Relaxed structures from a DFT study of N on Se's site at the Se core of the 30° Shockley partial in ZnSe (F-43m)

They can include metastable forms and reference structures, such as a clean host or a free molecule. Learned potentials proposed many of the starting structures, and made any amorphous part.

The defect in the dipole's cell (NSe287Zn288, charge +2, net moment 1 μB), relaxed in r2SCAN:
576
Lattice="21.4935 -19.6491 0.9503 20.2659 19.6491 -1.1305 0 0 16.0278" pbc="T T T"
Se 11.008 9.381 -0.508
Zn 27.235 10.262 -0.55
Se 27.221 12.701 -0.528
Se 15.694 6.119 -0.351
Zn 24.958 6.973 -0.419
Se 17.989 9.39 -0.372
Se 24.938 9.416 -0.446
Zn 13.332 10.193 -0.419
Zn 20.304 10.211 -0.38
Se 13.353 12.665 -0.426
Se 20.315 12.667 -0.368
Zn 15.684 13.47 -0.362
Zn 22.629 13.495 -0.412
Se 22.684 15.947 -0.358
Zn 15.757 3.662 -0.259
Zn 22.726 3.683 -0.258
Se 22.666 6.13 -0.346
Zn 18.011 6.934 -0.331
Zn 18.074 16.763 -0.28
Se 20.435 2.852 -0.223
Se 25.243 -0.429 -0.059
Zn 20.589 0.404 -0.067
Zn 27.488 0.462 -0.09
Se 18.292 -0.414 -0.044
Zn 13.575 0.406 -0.04
Se 16.133 -3.674 0.143
Se 23.113 -3.689 0.105
Zn 18.437 -2.863 0.09
Zn 25.424 -2.889 0.134
Se 11.247 -0.407 0.053
Se 30.201 -3.629 0.24
Zn 11.475 -2.851 0.208
Se 27.864 -6.958 0.269
Se 13.896 -6.933 0.311
Zn 30.183 -6.131 0.341
Zn 9.236 -6.063 0.469
Se 9.17 -3.604 0.462
Zn 32.552 -2.909 0.575
Se 37.232 -3.714 0.655
Zn 4.737 -2.872 0.696
Se 5.028 -0.432 0.797
Se 32.772 -0.412 0.848
Se 39.706 -0.425 0.805
Zn 2.698 0.401 0.926
Zn 37.425 0.423 0.851
Se 37.6 2.871 1.05
Zn 5.198 3.599 1.232
Zn 33.087 3.803 1.193
Se 33.068 6.221 1.255
Zn 30.742 0.671 1.397
Se 30.759 3.038 1.444
Zn 28.412 7.038 1.442
Se 28.403 9.467 1.442
Zn 7.526 6.896 1.457
Zn 26.08 13.531 1.493
Se 9.876 2.72 1.574
Se 12.18 6.078 1.582
Se 26.134 6.161 1.58
Zn 14.5 6.909 1.64
Se 14.498 9.377 1.59
Se 21.468 9.398 1.62
Zn 16.82 10.196 1.629
Zn 23.773 10.233 1.564
Se 16.842 12.659 1.637
Se 23.777 12.68 1.582
Zn 19.164 13.482 1.642
Zn 12.189 3.6 1.674
Zn 26.161 3.724 1.661
Se 19.186 6.122 1.678
Zn 21.491 6.947 1.655
Se 19.227 15.94 1.705
Zn 21.555 16.774 1.667
Se 16.943 2.853 1.761
Se 23.898 2.854 1.753
Zn 19.251 3.669 1.767
Se 21.77 -0.424 1.946
Se 28.71 -0.409 1.938
Zn 17.079 0.405 1.929
Zn 24.055 0.409 1.925
Se 14.769 -0.408 1.965
Zn 9.797 0.228 2.034
Se 24.324 -16.796 2.104
Zn 19.662 -15.945 2.133
Se 19.614 -3.682 2.098
Zn 14.932 -2.855 2.126
Zn 21.922 -2.876 2.093
Se 19.711 -13.494 2.206
Zn 22.035 -12.679 2.204
Se 22.047 -10.222 2.219
Zn 17.414 -9.385 2.24
Zn 24.371 -9.423 2.249
Se 24.356 -6.959 2.205
Se 17.373 -6.938 2.216
Zn 19.686 -6.133 2.18
Se 12.627 -3.657 2.233
Se 26.637 -3.684 2.158
Zn 28.958 -2.897 2.2
Se 26.695 -13.57 2.256
Zn 15.124 -12.629 2.279
Se 15.098 -10.192 2.308
Zn 26.675 -6.16 2.258
Zn 12.713 -6.1 2.305
Se 29.025 -10.273 2.352
Zn 31.34 -9.438 2.43
Zn 10.439 -9.342 2.441
Se 31.352 -6.953 2.365
N 8.106 -0.627 2.448
Se 10.399 -6.898 2.454
Zn 33.687 -6.173 2.522
Zn 8.078 -2.565 2.526
Se 33.734 -3.692 2.58
Se 5.852 -3.682 2.683
Zn 36.088 -2.895 2.661
Se 36.244 -0.428 2.837
Zn 40.922 0.416 2.792
Se 1.464 -0.418 2.898
Zn 6.424 0.253 2.852
Zn 33.997 0.468 2.872
Zn 36.489 3.723 3.064
Se 6.376 2.755 3.233
Se 34.162 2.895 3.171
Zn 31.905 7.046 3.266
Se 29.591 6.241 3.431
Zn 8.692 3.597 3.511
Zn 29.556 3.83 3.462
Se 8.695 6.073 3.483
Se 11.012 9.386 3.498
Zn 27.23 10.261 3.458
Se 27.214 12.696 3.484
Zn 11.013 6.909 3.568
Zn 24.955 6.973 3.587
Se 17.988 9.388 3.634
Se 24.934 9.414 3.561
Zn 13.335 10.196 3.584
Zn 20.302 10.211 3.625
Se 13.356 12.668 3.578
Se 20.313 12.665 3.64
Zn 15.687 13.473 3.64
Zn 22.626 13.497 3.596
Se 13.426 2.845 3.704
Se 27.336 2.889 3.668
Zn 15.745 3.659 3.746
Zn 22.723 3.682 3.747
Se 15.691 6.116 3.655
Se 22.664 6.128 3.659
Zn 18.007 6.931 3.674
Se 22.673 15.947 3.662
Zn 18.083 16.767 3.715
Se 20.432 2.85 3.78
Se 18.281 -0.415 3.934
Se 25.242 -0.43 3.944
Zn 13.545 0.4 3.943
Zn 20.58 0.402 3.927
Zn 27.487 0.463 3.915
Se 11.236 -0.422 4.027
Se 20.814 -16.78 4.119
Zn 23.154 -15.969 4.11
Se 16.117 -3.673 4.126
Se 23.114 -3.691 4.108
Zn 18.423 -2.864 4.084
Zn 25.424 -2.889 4.139
Se 23.195 -13.509 4.195
Zn 18.571 -12.663 4.215
Zn 25.53 -12.714 4.244
Se 18.567 -10.213 4.237
Zn 20.886 -9.404 4.22
Se 20.858 -6.95 4.187
Zn 23.175 -6.151 4.198
Zn 16.197 -6.12 4.213
Se 30.201 -3.629 4.247
Se 16.25 -13.482 4.268
Se 25.54 -10.245 4.255
Zn 13.93 -9.37 4.313
Zn 27.864 -9.44 4.341
Se 27.865 -6.959 4.277
Se 13.886 -6.929 4.294
Zn 30.183 -6.131 4.348
Zn 11.459 -2.849 4.255
Se 11.612 -10.17 4.421
Zn 9.228 -6.072 4.468
Se 9.162 -3.627 4.483
Zn 32.552 -2.909 4.58
Se 37.239 -3.711 4.657
Zn 4.723 -2.856 4.708
Se 4.949 -0.411 4.778
Se 39.727 -0.42 4.78
Zn 37.44 0.422 4.844
Se 32.769 -0.412 4.852
Zn 2.65 0.414 4.902
Se 37.605 2.871 5.053
Zn 5.168 3.642 5.196
Zn 33.085 3.801 5.192
Se 33.066 6.219 5.246
Zn 30.739 0.67 5.406
Se 30.757 3.036 5.448
Zn 28.411 7.028 5.447
Se 28.403 9.455 5.445
Zn 7.525 6.9 5.467
Zn 26.063 13.493 5.507
Se 9.911 2.789 5.577
Se 12.193 6.104 5.592
Se 26.132 6.156 5.584
Zn 14.513 6.923 5.648
Se 14.502 9.387 5.597
Se 21.461 9.391 5.627
Zn 16.823 10.2 5.634
Zn 23.766 10.219 5.572
Se 16.839 12.662 5.644
Se 23.76 12.663 5.594
Zn 19.16 13.484 5.647
Zn 12.225 3.637 5.686
Zn 26.161 3.72 5.666
Se 19.184 6.12 5.684
Zn 21.489 6.942 5.661
Se 19.212 15.942 5.713
Zn 21.534 16.782 5.673
Se 16.946 2.854 5.763
Se 23.897 2.851 5.756
Zn 19.253 3.669 5.771
Se 14.8 -0.412 5.936
Se 21.769 -0.425 5.941
Se 28.706 -0.41 5.944
Zn 17.1 0.406 5.918
Zn 24.054 0.406 5.926
Se 24.304 -16.784 6.113
Zn 19.668 -15.947 6.128
Se 19.611 -3.682 6.092
Zn 14.947 -2.856 6.124
Zn 21.919 -2.877 6.093
Zn 10.101 0.35 6.062
Se 19.713 -13.495 6.208
Zn 22.04 -12.683 6.198
Se 22.047 -10.225 6.223
Zn 17.412 -9.386 6.241
Se 24.355 -6.96 6.211
Se 17.371 -6.939 6.211
Zn 19.684 -6.133 6.182
Se 12.653 -3.684 6.234
Se 26.636 -3.684 6.165
Zn 28.957 -2.898 6.206
Se 26.686 -13.538 6.252
Zn 15.123 -12.631 6.28
Se 15.095 -10.194 6.303
Zn 24.371 -9.425 6.251
Zn 26.674 -6.16 6.264
Zn 12.72 -6.126 6.305
Se 29.026 -10.269 6.362
Zn 10.444 -9.369 6.436
Zn 31.34 -9.437 6.437
Se 31.353 -6.952 6.371
Se 10.41 -6.931 6.441
Zn 33.687 -6.172 6.526
Se 33.734 -3.692 6.584
Zn 8.091 -2.835 6.569
Se 5.808 -3.723 6.705
Zn 36.087 -2.893 6.661
Se 36.244 -0.425 6.829
Zn 6.009 0.411 6.842
Zn 40.896 0.419 6.792
Se 1.433 -0.409 6.895
Zn 33.996 0.471 6.873
Zn 36.486 3.726 7.065
Se 8.162 -0.52 7.179
Se 6.293 2.849 7.239
Se 34.159 2.899 7.176
Zn 31.91 7.019 7.266
Se 29.591 6.23 7.436
Zn 8.662 3.565 7.503
Zn 29.555 3.82 7.468
Se 8.685 6.055 7.495
Se 11.007 9.382 7.506
Zn 27.232 10.235 7.465
Se 27.226 12.668 7.489
Zn 11.002 6.904 7.575
Zn 24.956 6.962 7.593
Se 17.986 9.39 7.642
Se 24.932 9.402 7.567
Zn 13.331 10.194 7.591
Zn 20.299 10.209 7.632
Se 13.351 12.666 7.586
Se 20.301 12.663 7.648
Zn 15.68 13.471 7.646
Zn 22.612 13.49 7.602
Se 13.458 2.844 7.712
Se 27.334 2.883 7.674
Se 15.698 6.124 7.663
Se 22.664 6.125 7.665
Zn 18.014 6.935 7.682
Se 22.644 15.943 7.672
Zn 18.063 16.768 7.72
Se 20.438 2.85 7.784
Zn 15.768 3.67 7.754
Zn 22.727 3.679 7.752
Se 18.302 -0.415 7.929
Zn 20.597 0.402 7.929
Zn 27.484 0.458 7.922
Se 25.237 -0.431 7.95
Zn 13.716 0.401 7.972
Se 20.798 -16.778 8.127
Zn 23.133 -15.957 8.113
Se 16.138 -3.68 8.122
Se 23.108 -3.69 8.113
Zn 18.439 -2.863 8.087
Zn 25.42 -2.89 8.145
Se 11.457 -0.448 8.074
Se 23.188 -13.501 8.202
Zn 18.569 -12.661 8.216
Zn 25.522 -12.705 8.247
Se 18.563 -10.211 8.242
Zn 20.883 -9.403 8.222
Se 20.853 -6.948 8.191
Zn 23.171 -6.15 8.203
Zn 16.206 -6.127 8.215
Se 16.247 -13.479 8.273
Se 25.537 -10.238 8.263
Zn 13.937 -9.389 8.316
Zn 27.863 -9.435 8.348
Se 27.864 -6.954 8.284
Se 13.9 -6.949 8.292
Se 30.202 -3.627 8.253
Zn 11.529 -2.882 8.267
Se 11.623 -10.202 8.413
Zn 30.184 -6.128 8.354
Zn 9.277 -6.187 8.494
Se 9.257 -3.761 8.533
Zn 32.555 -2.907 8.586
Se 37.224 -3.712 8.663
Zn 4.689 -2.87 8.713
Se 39.697 -0.419 8.778
Zn 37.416 0.426 8.846
Se 4.802 -0.413 8.853
Se 32.776 -0.41 8.859
Zn 2.524 0.427 8.947
Se 37.592 2.874 9.059
Zn 5.115 3.68 9.22
Zn 33.086 3.801 9.203
Se 33.064 6.22 9.262
Zn 30.743 0.668 9.413
Se 30.757 3.034 9.457
Zn 7.518 6.903 9.469
Zn 28.409 7.008 9.455
Se 28.405 9.433 9.453
Zn 26.059 13.451 9.501
Se 9.904 2.754 9.586
Se 12.187 6.091 9.596
Se 26.129 6.146 9.593
Se 14.496 9.382 9.604
Se 21.459 9.389 9.633
Zn 16.817 10.195 9.642
Zn 23.764 10.207 9.576
Se 23.752 12.651 9.595
Zn 12.236 3.625 9.682
Zn 26.159 3.711 9.675
Se 19.19 6.125 9.691
Zn 14.509 6.918 9.654
Zn 21.495 6.941 9.668
Se 16.828 12.657 9.651
Zn 19.147 13.477 9.654
Se 19.183 15.935 9.72
Zn 21.497 16.774 9.678
Se 23.895 2.848 9.765
Se 16.969 2.859 9.77
Zn 19.27 3.676 9.778
Zn 17.184 0.415 9.94
Zn 24.052 0.404 9.937
Se 14.907 -0.422 9.968
Se 21.765 -0.424 9.955
Se 28.707 -0.41 9.951
Se 24.262 -16.775 10.131
Zn 19.652 -15.94 10.134
Se 19.61 -3.679 10.105
Zn 15.005 -2.869 10.136
Zn 21.919 -2.876 10.103
Zn 10.307 0.375 10.061
Se 19.707 -13.489 10.214
Zn 22.033 -12.674 10.205
Se 22.043 -10.218 10.229
Se 24.353 -6.956 10.218
Se 17.368 -6.937 10.225
Zn 19.683 -6.132 10.191
Se 12.723 -3.724 10.237
Se 26.634 -3.682 10.172
Zn 28.957 -2.898 10.213
Se 26.669 -13.514 10.272
Zn 15.121 -12.632 10.29
Se 15.092 -10.194 10.318
Zn 17.41 -9.385 10.251
Zn 24.368 -9.421 10.259
Zn 12.754 -6.164 10.316
Zn 26.673 -6.158 10.271
Se 29.023 -10.268 10.368
Zn 10.466 -9.45 10.444
Zn 31.338 -9.435 10.443
Se 31.351 -6.951 10.379
Se 10.463 -7.026 10.451
Zn 33.686 -6.172 10.535
Se 33.732 -3.691 10.593
Zn 8.109 -3.069 10.567
Se 5.785 -3.755 10.7
Zn 36.085 -2.891 10.673
Se 36.248 -0.423 10.847
Zn 40.82 0.428 10.807
Se 1.337 -0.415 10.922
Zn 5.817 0.448 10.891
Zn 34 0.47 10.886
Zn 36.485 3.726 11.078
Se 8.059 -0.604 11.156
Se 6.296 2.839 11.236
Se 34.158 2.899 11.187
Zn 31.911 7.022 11.29
Se 29.591 6.23 11.449
Zn 8.689 3.571 11.528
Zn 29.556 3.821 11.478
Se 8.682 6.052 11.494
Se 11.005 9.382 11.511
Zn 27.229 10.217 11.47
Se 27.226 12.65 11.488
Zn 11.003 6.905 11.579
Zn 24.955 6.957 11.602
Se 17.985 9.39 11.648
Se 24.929 9.396 11.573
Zn 13.33 10.194 11.599
Zn 20.298 10.204 11.639
Se 13.35 12.666 11.594
Zn 22.604 13.473 11.607
Se 13.474 2.851 11.712
Se 27.335 2.884 11.684
Se 15.702 6.127 11.668
Se 22.663 6.123 11.674
Zn 18.017 6.936 11.688
Se 20.294 12.656 11.653
Zn 15.68 13.471 11.657
Se 22.615 15.925 11.668
Zn 18.064 16.769 11.739
Se 20.439 2.851 11.797
Zn 15.785 3.676 11.755
Zn 22.728 3.679 11.763
Zn 27.485 0.458 11.93
Se 11.538 -0.475 12.019
Se 18.308 -0.412 11.977
Se 25.238 -0.431 11.96
Zn 13.789 0.422 11.956
Zn 20.602 0.404 11.954
Se 20.774 -16.772 12.137
Zn 23.104 -15.94 12.129
Se 23.109 -3.69 12.123
Zn 18.448 -2.861 12.107
Se 23.177 -13.489 12.214
Zn 18.569 -12.661 12.228
Zn 20.883 -9.403 12.234
Se 20.853 -6.947 12.201
Zn 23.172 -6.15 12.213
Zn 16.211 -6.126 12.236
Se 16.147 -3.677 12.159
Zn 11.591 -2.925 12.243
Zn 25.421 -2.889 12.153
Se 16.246 -13.478 12.284
Zn 25.51 -12.695 12.271
Se 18.563 -10.21 12.252
Se 25.534 -10.231 12.275
Zn 13.936 -9.387 12.336
Se 27.864 -6.955 12.291
Se 13.903 -6.946 12.329
Se 30.201 -3.627 12.261
Zn 27.862 -9.436 12.357
Zn 30.183 -6.129 12.363
Se 11.621 -10.199 12.458
Zn 9.302 -6.312 12.476
Se 9.349 -3.89 12.461
Zn 32.553 -2.908 12.595
Se 37.225 -3.712 12.675
Zn 4.648 -2.909 12.71
Se 4.656 -0.443 12.831
Se 39.704 -0.419 12.825
Se 32.775 -0.411 12.869
Zn 37.421 0.423 12.872
Zn 2.413 0.454 12.954
Se 37.592 2.873 13.071
Zn 5.127 3.665 13.235
Zn 33.087 3.8 13.214
Se 33.067 6.219 13.279
Zn 30.742 0.669 13.419
Se 30.758 3.035 13.467
Zn 7.52 6.894 13.48
Zn 28.412 7.022 13.466
Se 28.405 9.449 13.468
Zn 26.067 13.471 13.5
Se 8.131 -0.604 13.613
Se 9.954 2.804 13.58
Se 12.2 6.118 13.6
Se 26.132 6.154 13.603
Se 14.502 9.392 13.611
Se 21.462 9.391 13.641
Zn 23.768 10.214 13.584
Se 23.761 12.66 13.596
Zn 12.269 3.663 13.685
Zn 26.162 3.718 13.684
Se 19.187 6.123 13.7
Zn 14.522 6.931 13.661
Zn 21.492 6.942 13.677
Zn 16.824 10.201 13.651
Se 16.836 12.662 13.66
Zn 19.157 13.481 13.666
Se 19.204 15.939 13.731
Zn 21.522 16.774 13.699
Se 16.955 2.858 13.784
Se 23.898 2.851 13.776
Zn 19.261 3.672 13.788
Zn 24.057 0.407 13.948
Se 14.831 -0.407 14.024
Se 21.772 -0.424 13.973
Se 28.708 -0.409 13.959
Zn 10.377 0.407 13.951
Zn 17.13 0.412 13.97
Se 24.258 -16.767 14.132
Se 19.615 -3.68 14.123
Zn 21.923 -2.876 14.115
Zn 19.651 -15.94 14.155
Se 19.707 -13.49 14.227
Zn 22.032 -12.677 14.226
Se 22.044 -10.22 14.24
Se 24.353 -6.958 14.228
Se 17.373 -6.938 14.24
Zn 19.687 -6.133 14.203
Se 26.635 -3.683 14.179
Zn 14.987 -2.853 14.158
Zn 28.957 -2.897 14.22
Se 26.671 -13.529 14.281
Zn 15.123 -12.631 14.302
Se 15.096 -10.193 14.333
Zn 17.413 -9.386 14.262
Zn 24.369 -9.423 14.275
Zn 26.673 -6.159 14.279
Zn 12.735 -6.137 14.337
Se 12.695 -3.69 14.279
Se 29.023 -10.275 14.374
Se 31.351 -6.954 14.386
Zn 8.133 -3.036 14.372
Zn 10.455 -9.399 14.483
Zn 31.338 -9.44 14.452
Se 10.435 -6.965 14.52
Zn 33.685 -6.174 14.544
Se 33.732 -3.693 14.601
Se 5.813 -3.732 14.666
Zn 36.085 -2.895 14.685
Zn 5.927 0.425 14.717
Se 36.243 -0.427 14.861
Zn 40.871 0.422 14.85
Zn 33.997 0.469 14.895
Se 1.401 -0.419 14.99
Zn 36.485 3.725 15.089
Se 6.356 2.797 15.212
Se 34.159 2.897 15.197
Zn 31.91 7.034 15.3
Zn 29.557 3.828 15.486
Se 8.689 6.05 15.499
Se 29.592 6.238 15.457
Zn 8.73 3.567 15.553
Zn 11.006 6.903 15.592
Se 13.437 2.849 15.727
Se 27.337 2.888 15.692
Se 20.794 -16.775 16.148
Zn 23.131 -15.955 16.156
Se 23.187 -13.501 16.228
Zn 18.569 -12.661 16.239
Zn 20.884 -9.403 16.243
Se 20.857 -6.949 16.21
Zn 16.205 -6.121 16.244
Zn 23.174 -6.149 16.221
Se 16.248 -13.48 16.293
Zn 25.523 -12.715 16.292
Se 18.566 -10.212 16.261
Se 25.538 -10.246 16.284
Zn 13.936 -9.374 16.345
Zn 27.863 -9.439 16.363
Se 11.622 -10.185 16.472
